Calculated properties

C2 Si1 Ta1 in R3m, As<sub>C</sub> (next to 3 Si and 1 Ta), 1 of 14 replaced by DFT (PBEsol) -> substitution energy 0.3 eV
Cd<sub>2</sub>V<sub>2</sub>O<sub>7</sub> (cadmium pyrovanadate) in C2/m, P<sub>O</sub> (site 1 of 3), 1 of 21 replaced by DFT (PBE) -> substitution energy 6.0 eV
ZrSnSSe3 in P3m1, Br substituting for S, 1 in 4 by PBE+D3(BJ) -> substitution energy 0.1 eV
YTh3P8 in Pm, As substituting for P (site 7 of 8), 1 in 16 by r2SCAN meta-GGA -> substitution energy 0.0 eV
Na2CuTiS4 in P-6m2, Nb substituting for Ti, 1 in 4 by PET-MAD-S 1.6 (machine-learned potential) -> substitution energy 0.6 eV
rock-salt PbTe in Fm-3m, Sb substituting for Te, 1 in 16 by DFT (PBEsol) (remark: doubtful) -> substitution energy 1.1 eV
K2O6BrCl in R3m, I substituting for Cl, 1 in 4 by r2SCAN meta-GGA (remark: doubtful) -> substitution energy -1.2 eV
Co1 Ni1 Si2 V2 in P-4m2, Nb<sub>V</sub>, 1 of 8 replaced by PET-OMat-S (machine-learned potential) -> substitution energy 0.1 eV
Ta2Si in I4/mcm, Ni substituting for Si, 1 in 8 by DFT-LDA (remark: doubtful: it includes the strain energy of another functional's geometry) -> substitution energy 0.4 eV
Mo1 S4 Sn1 in P-6m2, Ta<sub>Mo</sub>, 1 of 4 replaced by r2SCAN+rVV10 (remark: doubtful: it includes the strain energy of another functional's geometry) -> substitution energy -1.2 eV
NiTe<sub>2</sub> (nickel ditelluride) in Pa-3, Cr<sub>Ni</sub>, 1 of 8 replaced by DFT (PBEsol) (remark: doubtful) -> substitution energy 0.8 eV
Hf1 Si2 Ti1 in Pmn2<sub>1</sub>, Ge<sub>Si</sub> (next to 3 Hf, 2 Si and 4 Ti), 1 of 16 replaced by r2SCAN meta-GGA -> substitution energy 0.4 eV